First-principles data

With mBJ, we obtain for platinum tin selenide (PtSnSe) [P2₁3] a computed energy band gap of 0.52 eV.
Experiment gives TiO2 (TiO2(B)) a band gap of 3.0 eV (n-type). Calculations on titanium dioxide (TiO₂) [P4₂/nmc] (on the lattice of HfO2) with LDA yield a computed energy band gap of 1.72 eV.